Calculated properties

With r²SCAN, we obtain for Ga4LaRh2Ru (space group R-3m) a worst-axis ρ0λ of 66.1 ×10⁻¹⁶ Ω m².
With r²SCAN, we obtain for MnS8Ti4 (space group C2/m) a worst-axis ρ0λ of 135 ×10⁻¹⁶ Ω m² and a spin polarization of the current of -7 %.
With r²SCAN, we obtain for Au15La2Sn2 (space group R-3m) a worst-axis ρ0λ of 25.5 ×10⁻¹⁶ Ω m².
Calculations on AsLiRu (space group P4/nmm) with r²SCAN yield a worst-axis ρ0λ of 242 ×10⁻¹⁶ Ω m².